DFT results

- Sr₃Ca₂Au intermetallic (#71): r²SCAN unscreened intraband plasma energy 3.09 eV, unscreened plasma energy (minimum over polarisation directions) 2.87 eV, lowest volume plasmon energy E_p 3.90 eV, energy width of the transparent range above the plasmon 0.00 eV, plasmonic quality factor −ε_1/ε_2 at 633 nm 1.7, solar absorptance of an opaque sample 29 %
- B₅BaKO₉ (#14): r2SCAN shifted to the HSE06 gap threshold energy for direct absorption of 1 per micrometer 7.27 eV, calculated blueshift of the absorption onset from the bandgap 0.62 eV, threshold energy for direct absorption of 10 per micrometer 8.21 eV, absorption coefficient at 589 nm from direct transitions 0.00 per μm, theoretical maximum power conversion efficiency of a 0.5 μm thick solar cell from direct absorption 0.0 %
- magnesium cadmium zinc telluride MgCdZn₂Te₄ (#121): r2SCAN+rVV10 principal component of the electric field gradient at the magnesium site -0.46 ×10²¹ V/m², quadrupole asymmetry parameter for magnesium 0.00, magnitude of e²qQ/h at the Mg site 2.21 MHz, max. NQR freq. (Mg) 0.663 MHz, principal component of the electric field gradient at the cadmium site -1.98 ×10²¹ V/m², quadrupole asymmetry parameter for cadmium 0.00
- Sc₅Ru₄Pb intermetallic (#123): r²SCAN bulk resistivity times mean free path along the axis where the product is largest 42.4 ×10⁻¹⁶ Ω m²
- La12InSn3 (P4/mmm): r²SCAN indium 5p occupation number per atom 2.2, occupied In 5p band centre relative to E_F -1.15 eV, tin 5s occupation number per atom 1.3, occupied Sn 5s band centre relative to E_F -7.09 eV, tin 5p occupation number per atom 2.9, occupied Sn 5p band centre relative to E_F -1.87 eV
- Na2PdC2 (P-3m1): r²SCAN average Bader charge of Na 0.84 e, average Bader charge of Pd -0.31 e, average Bader charge of C -0.68 e
- Y₃Fe₂Al₄ intermetallic (#2): r²SCAN Fermi-level density of states 0.63 per eV per atom
- SrCoNi₂ intermetallic (#166): r²SCAN partial DOS of Sr 4d states at E_F per eV and Sr atom 0.28, partial DOS of Co 3d states at E_F per eV and Co atom 0.82, partial DOS of Ni 3d states at E_F per eV and Ni atom 1.10
- lanthanum platinum nitride La₃PtN (#62): r²SCAN nearest-neighbour La–N distance 2.58 angstrom, nearest-neighbour La–Pt distance 2.95 angstrom
- orthorhombic CoNdO₃ (#62): r2SCAN+U (remark: 4f levels left out) calculated VBM–CBM gap 1.66 eV
- SrPdF6 (R-3m): r²SCAN volume 13.1 Å^3/atom
- iridium indium boride Ir₂InB₂ (#70): r²SCAN interband imaginary permittivity ε″ at 3 eV 14, interband imaginary permittivity ε″ at 5 eV 11
- At₃Br₃Zr₂ (#189): r2SCAN+rVV10 average Bader charge of Zr 1.71 e, average Bader charge of At -0.51 e, average Bader charge of Br -0.63 e
- C₁₁H₁₁ClO₃ (#4): r2SCAN+rVV10 E above hull 273 meV/atom, cohesive energy 4.84 eV/atom, ρ 1.47 g/cc
- Ru(CO)₃(BF₄)₂·3H₂O (#148): r2SCAN+rVV10 shifted to the HSE06 gap refractive index for 589 nm light polarised normal to the c axis 1.60, RI at 589 nm (along c) 1.58
- Zr₆SnBi intermetallic (#38): r²SCAN K_0 104 GPa
- tantalum sulfide TaS₅ (#11): r2SCAN+rVV10 mean Bader basin volume V_Bader of Ta 11.7 Å3, mean Bader basin volume V_Bader of S 23.0 Å3
- Sn2Sb2Te5 (P-3m1), 119Sn Mössbauer spectrum: r2SCAN+rVV10 Sn isomer shift δ (vs. CaSnO₃ or SnO₂) 3.45 mm/s, Mössbauer quadrupole splitting of tin -0.01 mm/s, principal component of the electric field gradient at the tin site 0.141 ×10²¹ V/m², quadrupole asymmetry parameter for tin 0.00
- HoMgIn intermetallic (#189): r²SCAN Fermi-level density of states 0.13 per eV per atom
- CaPtCuGa₂ intermetallic (#119): r²SCAN formation energy from the elements -0.61 eV/atom
- Ta₂MoZn intermetallic (#123): r²SCAN N(E_F) including spin-orbit coupling 0.29 per eV per atom
- Rh₂Zn₃ intermetallic (#83): r²SCAN bare plasma frequency ω_pl 4.38 eV, square root of the mean-square Fermi velocity 6.85 ×10⁵ m/s, electrical resistivity times electron MFP 19.0 ×10⁻¹⁶ Ω m², minimum plasma frequency 4.35 eV, maximum plasma frequency 4.44 eV, figure of merit ρλ along the optimal transport axis 18.2 ×10⁻¹⁶ Ω m²
- CuScS2 (Pnma): r²SCAN principal component of the electric field gradient at the copper site -3.10 ×10²¹ V/m², quadrupole asymmetry parameter for copper 0.30, magnitude of e²qQ/h at the Cu site 16.5 MHz, max. NQR freq. (Cu) 8.38 MHz, principal component of the electric field gradient at the scandium site 0.35 ×10²¹ V/m², quadrupole asymmetry parameter for scandium 0.51
- Ba₂S₄Si (#14): r2SCAN+rVV10 mean Bader basin volume V_Bader of Ba 26.8 Å3, mean Bader basin volume V_Bader of Si 5.7 Å3, mean Bader basin volume V_Bader of S 31.7 Å3
- Y₂Au₂In intermetallic (#127): r²SCAN K_0 89 GPa
- Y₃Pd₈Cu intermetallic (#160): r²SCAN Fermi-level density of states 0.49 per eV per atom
- strontium manganese gallium selenide Sr₂MnGaSe₅ (#36): r2SCAN+rVV10 Fermi-level density of states 0.37 per eV per atom
- C₁₀H₄Br₂N₄S₄ (#14): r2SCAN+rVV10 shifted to the HSE06 gap static index of refraction (electronic only) 2.12, high-frequency dielectric constant ε_∞ 4.51, real refractive index (589 nm) 2.43, Δn (long-wavelength limit) 0.325, 589 nm birefringence 0.496, threshold energy for direct absorption of 1 per micrometer 1.98 eV
- Li₂ZnSn₂ intermetallic (#141): r²SCAN interband ε_2 averaged over 800–2500 nm 17
- PdPt₃Zn intermetallic (#11): r²SCAN formation energy from the elements -0.21 eV/atom
- CaCuGa intermetallic (#44): r²SCAN partial DOS of Ca 3d states at E_F per eV and Ca atom 0.32, partial DOS of Cu 3d states at E_F per eV and Cu atom 0.091, partial DOS of Ga 4s states at E_F per eV and Ga atom 0.039, partial DOS of Ga 4p states at E_F per eV and Ga atom 0.62
- magnesium aluminum antimonide Mg₃AlSb₃ (#62): r2SCAN shifted to the HSE06 gap calculated blueshift of the absorption onset from the bandgap 1.01 eV, threshold energy for direct absorption of 10 per micrometer 1.56 eV, absorption coefficient at 589 nm from direct transitions 28 per μm, theoretical maximum power conversion efficiency of a 0.5 μm thick solar cell from direct absorption 1.1 %